Simulation summary

formula, space group, observed, method, bulk modulus B [GPa]
Bi7RuO8(NO3)8, P2, -, r2SCAN+rVV10, 65
HgPdO2, P21/c, -, r2SCAN+rVV10, 88
Cs₈Hf₂Zr₂Ti₁₁GeO₃₅Te, "P1, triclinic", -, r2SCAN, 47
FeVSi₂O₆, "C2/c, monoclinic", -, r2SCAN+U, 106
KZr3O2N2, R3m, -, r2SCAN, 155
Ga₂SbSe₂, "R3̄m, rhombohedral", -, r2SCAN+D4, 26
MgCrO4, Cmcm, -, r2SCAN+U, 72
ScZr₃C₄, "Pm3̄m, cubic", -, r2SCAN, 213
Ti₆C₂N, "P4₂/mnm, tetragonal", -, r2SCAN, 202
zirconium silicon selenide, "P4/nmm, tetragonal", "bulk modulus = 80 GPa (tetragonal P4/nmm, 298 K, Birch-Murnaghan fit, B0' = 16, high-pressure synchrotron XRD)", PBEsol, 118
RbPtGa₄Ge₂, "P4/mmm, tetragonal", -, r2SCAN+rVV10, 37
In4As3P, Pmm2, -, r2SCAN+rVV10, 63